When AlIn3Sb3As (space group R3m) is calculated with r2SCANh (remark: doubtful: it includes the strain energy of another functional's geometry), the alloy formation enthalpy from the P-43m parent compounds In4Sb3As and Al4Sb3As is 3.971 meV atom⁻¹.